Computed values

crystal & case & functional & remark & first-neighbour distance of the Ir atom [angstrom] \\
\hline
iridium interstitial in amorphous La2Hf2O7 & charge -1 e, most stable site in each amorphous cell, cell-averaged & DFT (r2SCAN) & this method missed its lab check; a learned potential made the glass & 2.04 \\